Calculated properties

formula & space group & case & theory & result \\
\hline
Zn₃Ni₂Ca & P6/mmm & (0001) surface, no spin & r²SCAN & surface energy σ 1.39 J/m² \\
NiMg₃O₄ & Pm-3m & double counting: following, bands: r2scan, kelvin: 600 & r2SCAN+DMFT at 600 K with no U on the anions & magnetic-ion share of the DMFT DOS at the gap edge where that share is smaller (0 if gapless or if a wide band sets the gap) 0.00 % \\
CdCuAgSiSe₄ & I-4 & - & r²SCAN & ρ 5.45 g/cm^3; formation energy ΔE_cp relative to the most competing phases 11 meV atom⁻¹; cohesion energy 3.28 eV atom⁻¹ \\
Co₂LaGe₂ & I4/mmm & - & PBEsol+DMFT at 600 K with a fixed double counting, paramagnetic & paramagnetic DMFT band gap 0.0 eV; DMFT mass enhancement 1.69; DMFT electronic specific heat coefficient per formula unit 29.2 mJ/(mol K²); instantaneous local moment (DFT+DMFT) 1.457 μB; long-lived local magnetic moment (DMFT) 0.40 μB \\